Mg3TiZn8 [P3m1, no. 156] by r2SCAN -> magnetization M 0.00 μ_B/atom
NaMnZr2F11 [C2/m, no. 12] by r²SCAN+U -> magnetization M 0.00 μ_B/atom
Fe7Sb10O18Cl8 [P-1, no. 2] by r²SCAN+U+rVV10 -> magnetization M 0.09 μ_B/atom
Na3Sc2NpSe6 [C2/m, no. 12] by r2SCAN -> magnetization M 0.00 μ_B/atom
CaRhSbO6 [P-31c] by r2SCAN -> magnetization M 0.22 μ_B/atom
LaMgCoGa2 [P4/mmm, no. 123] by r2SCAN -> magnetization M 0.00 μ_B/atom
NaAg2TcCl8 [P2/m, no. 10] by r²SCAN+rVV10 -> magnetization M 0.00 μ_B/atom
Ni5Rh2Cu2 [C2/m] by r2SCAN -> magnetization M 0.62 μ_B/atom